Calculated properties

Crystal  Space group  Method  Result  observed
In4AsPO10  No. 1  DFT-PBE  ρ 5.562 g/cm^3; average nearest-neighbor distance 1.836 Å; a-axis lattice constant 5.365 Å; lattice constant b 6.523 Å; cell parameter along the c axis 7.037 Å; mean bond length at the P site for 4-fold coordination 1.561 Å  -
TiGe2O6  No. 5  DFT-r2SCAN  ρ 3.549 g/cm^3; average nearest-neighbor distance 1.751 Å; a-axis lattice constant 9.456 Å; lattice constant b 4.969 Å; cell parameter along the c axis 5.759 Å; conventional unit cell angle β 91.25 deg  -
NiPtAs4  P21/c  DFT-PBEsol  ρ 9.171 g/cm^3; average nearest-neighbor distance 2.391 Å; a-axis lattice constant 5.847 Å; lattice constant b 5.852 Å; cell parameter along the c axis 5.858 Å; conventional unit cell angle β 90.01 deg  -
Sn4Pt4S8Te7Se  No. 156  PBE+D3(BJ)  ρ 7.560 g/cm^3; average nearest-neighbor distance 2.639 Å; a-axis lattice constant 7.735 Å; cell parameter along the c axis 10.53 Å; mean bond length at the Se site for 3-fold coordination 2.508 Å; mean bond length at the Te site for 3-fold coordination 2.781 Å  -
La3AgGeS7  No. 173  DFT-r2SCAN  ρ 4.873 g/cm^3; average nearest-neighbor distance 2.469 Å; a-axis lattice constant 10.49 Å; cell parameter along the c axis 5.874 Å; mean bond length at the Ge site for 4-fold coordination 2.219 Å  density = 4.966 g/cm³ (hexagonal, calculated from X-ray cell), a = 10.423 Å (hexagonal)
Ba4SeS3  No. 221  DFT-PBE  ρ 4.405 g/cm^3; average nearest-neighbor distance 3.244 Å; a-axis lattice constant 6.488 Å; mean bond length at the S site for 6-fold coordination 3.244 Å; mean bond length at the Se site for 6-fold coordination 3.244 Å  -
Cd2Zn4S3Se3  No. 8  DFT-r2SCAN  ρ 4.936 g/cm^3; average nearest-neighbor distance 2.406 Å; a-axis lattice constant 13.35 Å; lattice constant b 4.007 Å; cell parameter along the c axis 11.42 Å; conventional unit cell angle β 115.5 deg  -
Zr4NiPd3Sn4  P-43m  DFT-PBE  ρ 7.956 g/cm^3; average nearest-neighbor distance 2.707 Å; a-axis lattice constant 6.334 Å; mean bond length at the Ni site for 8-fold coordination 2.693 Å; mean bond length at the Pd site for 8-fold coordination 2.760 Å  -
Nb2W2S5Te3  Pm  r2SCAN+D3(BJ)  ρ 6.941 g/cm^3; average nearest-neighbor distance 2.506 Å; a-axis lattice constant 5.801 Å; lattice constant b 3.320 Å; cell parameter along the c axis 13.64 Å; conventional unit cell angle β 92.75 deg  -
Be2IBr3  Cm  PBE+D3(BJ)  ρ 3.724 g/cm^3; average nearest-neighbor distance 2.226 Å; a-axis lattice constant 12.09 Å; lattice constant b 5.605 Å; cell parameter along the c axis 5.667 Å; conventional unit cell angle β 116.8 deg  -
Y2InAlO6  No. 146  DFT-r2SCAN  ρ 5.754 g/cm^3; average nearest-neighbor distance 2.009 Å; a-axis lattice constant 5.480 Å; cell parameter along the c axis 13.83 Å; mean bond length at the Y site for 6-fold coordination 2.309 Å; mean bond length at the In site for 6-fold coordination 2.170 Å  -
In2TeSe  No. 31  DFT-PBE  ρ 5.722 g/cm^3; average nearest-neighbor distance 2.749 Å; a-axis lattice constant 4.346 Å; lattice constant b 5.098 Å; cell parameter along the c axis 11.43 Å; mean bond length at the Se site for 3-fold coordination 2.731 Å  -
Cs3KCl2I2  No. 139  DFT-PBEsol  ρ 3.356 g/cm^3; average nearest-neighbor distance 3.483 Å; a-axis lattice constant 7.303 Å; cell parameter along the c axis 14.15 Å; mean bond length at the K site for 6-fold coordination 3.553 Å; mean bond length at the Cs site for 6-fold coordination 3.636 Å  -
LuInTa2O8  No. 3  DFT-r2SCAN  ρ 8.790 g/cm^3; average nearest-neighbor distance 1.964 Å; a-axis lattice constant 4.930 Å; lattice constant b 5.765 Å; cell parameter along the c axis 5.186 Å; conventional unit cell angle β 92.17 deg  -
Pd2SiGe  No. 4  DFT-PBE  ρ 8.269 g/cm^3; average nearest-neighbor distance 2.503 Å; a-axis lattice constant 4.967 Å; lattice constant b 4.731 Å; cell parameter along the c axis 5.390 Å; conventional unit cell angle β 96.29 deg  -
Cd2SeS  No. 115  DFT-PBEsol  ρ 5.264 g/cm^3; average nearest-neighbor distance 2.561 Å; mean bond length at the Se site for 4-fold coordination 2.624 Å; mean bond length at the S site for 4-fold coordination 2.540 Å  -
K8SeS3  No. 221  DFT-PBE  ρ 1.891 g/cm^3; average nearest-neighbor distance 3.255 Å; a-axis lattice constant 7.539 Å; mean bond length at the Se site for 8-fold coordination 3.308 Å; mean bond length at the S site for 8-fold coordination 3.250 Å  -
Rb3Ge3BrCl2I6  No. 8  DFT-PBEsol  ρ 4.233 g/cm^3; average nearest-neighbor distance 2.866 Å; a-axis lattice constant 13.39 Å; lattice constant b 8.279 Å; cell parameter along the c axis 9.842 Å; conventional unit cell angle β 94.26 deg  -
LaScTa2O8  C222  DFT-PBEsol  ρ 6.314 g/cm^3; average nearest-neighbor distance 2.010 Å; a-axis lattice constant 5.570 Å; lattice constant b 11.45 Å; cell parameter along the c axis 5.557 Å; mean bond length at the Sc site for 6-fold coordination 2.256 Å  -
Pt2GeSi  Pmn21  DFT-PBEsol  ρ 13.12 g/cm^3; average nearest-neighbor distance 2.457 Å; a-axis lattice constant 3.631 Å; lattice constant b 5.705 Å; cell parameter along the c axis 5.998 Å; mean bond length at the Pt site for 10-fold coordination 2.703 Å  -
Hf3TiO8  No. 71  DFT-PBE  ρ 8.075 g/cm^3; average nearest-neighbor distance 2.028 Å; a-axis lattice constant 6.329 Å; lattice constant b 6.797 Å; cell parameter along the c axis 6.801 Å; mean bond length at the Ti site for 6-fold coordination 2.004 Å  -
Li8SiGeO8  Amm2  DFT-PBE  ρ 2.748 g/cm^3; average nearest-neighbor distance 1.823 Å; a-axis lattice constant 6.023 Å; lattice constant b 7.736 Å; cell parameter along the c axis 7.372 Å; mean bond length at the Ge site for 4-fold coordination 1.786 Å  -
Al3GaAs2Sb2  No. 156  DFT-r2SCAN  ρ 4.337 g/cm^3; average nearest-neighbor distance 2.518 Å; a-axis lattice constant 8.352 Å; cell parameter along the c axis 6.897 Å; mean bond length at the Ga site for 4-fold coordination 2.568 Å; mean bond length at the Al site for 4-fold coordination 2.569 Å  -
Si7Ge  P-43m  DFT-PBEsol  ρ 2.748 g/cm^3; average nearest-neighbor distance 2.360 Å; a-axis lattice constant 5.459 Å; mean bond length at the Si site for 4-fold coordination 2.360 Å; mean bond length at the Ge site for 4-fold coordination 2.388 Å  -